* titanium vanadium nitride (TiVN₂) (R3̄m): r2SCAN, harmonic harmonic ρc_v(298 K) from r2SCAN 3.27 MJ/(m³·K)
* LiMnScTi₃O₈ (R3m): DFT (r2SCAN) modulus of elasticity in shear 64 GPa, Young's modulus (Y) 168 GPa
* Ti2Sn3O10 (Pca21): DFT (r2SCAN) modulus of elasticity in shear 90 GPa, Young's modulus (Y) 235 GPa
* TcI3 (Pmmn), gap: HSE06, wavelength: 589, thickness: 30: r2SCAN+rVV10 with independent particles and HSE06's gap, where absorption reaches 1 per μm optical absorption edge taken at α = 1 μm⁻¹ 1.43 eV
* Tb3Au5Zn6 (Immm): DFT (r2SCAN) ρph(300 K) along the most conductive axis 22.02 uOhm cm
* GaSi₂Se (P3̄m1), (0001) surface: r2SCAN+rVV10 surface formation energy 0.13 J m⁻²
* Sr₄SiAs₄ (P4̄3n), (100) surface: r2SCAN+rVV10 (remark: may be polar) surface formation energy 0.69 J m⁻²
* cadmium hafnium nitride (CdHfN₂) (I4̄2d): r2SCAN+rVV10 modulus of elasticity in shear 42 GPa, Young's modulus (Y) 116 GPa
* tantalum tungsten oxide (TaWO₄) (Cmmm): r2SCAN+U bulk modulus B 235 GPa
* Be₂B₃C₂N₇ (Cm): rev-vdW-DF2 volume per atom 9.0 Å^3/atom
* diboron trisulfide (Imm2): DFT (r2SCAN) ε∞ (r2SCAN) 6.61
* barium thorium copper antimonide (Ba₃Th₃Cu₆Sb₈) (R3): r2SCAN+rVV10 net magnetic moment μ 0.00 Bohr magnetons per atom
* Ti2AlN (P63/mmc): DFT-PBEsol resistivity ρ at 300 K 17.9 uOhm cm [experiment: resistivity 35.002 μΩ cm (MAX phase, polycrystal, conductivity of a pellet)]
* HfTa8MoGa2 (Cccm): DFT (r2SCAN) bulk modulus B 188 GPa
* LiPrZn2Al2 (Cmmm): DFT (r2SCAN) volume per atom 18.4 Å^3/atom
* thorium(IV) phosphide (I4̄3d): hybrid DFT (HSE06) net magnetic moment μ 0.00 Bohr magnetons per atom
* intermetallic Ti₂Pt₁₅Sn₃ (R3̄m): DFT (r2SCAN) crystal density 17.72 g/cm^3, E_hull (compound itself excluded from the hull) 31 meV per atom, atomization energy per atom 5.77 eV per atom, total density of states (TDOS) at EF 0.24 per eV per atom
* intermetallic BaPt₂Be₂ (I4/mmm), (103) surface: DFT (r2SCAN) surface formation energy 1.03 J m⁻²
* potassium zirconium nitride (KZr₅N₆) (P6̄m2): DFT (r2SCAN) enthalpy of formation -1.73 eV per atom
* Re3CoOs (Cmcm): DFT (r2SCAN) theoretical band gap 0.00 eV
* Li₁₆Cu₃Ag₄AuSb₈ (P4̄m2): r2SCAN+rVV10 with the gap of HSE06, with independent particles Im(ñ) of the film at 365 nm 2.29, thin-film refractive index (n) at λ = 365 nm 4.05
* tantalum monoxide (Pm3̄m), (310) surface: DFT-PBEsol surface formation energy 2.16 J m⁻²
* BC (Fm3̄m): DFT (r2SCAN) net magnetic moment μ 0.00 Bohr magnetons per atom
* Ti₅C₄O (I4/m), spin-orbit: if heavy: anisotropic Eliashberg theory in r2SCAN r2SCAN superconducting critical temperature from the anisotropic Eliashberg equations with any spin–orbit coupling (SOC) correction applied 0.3 K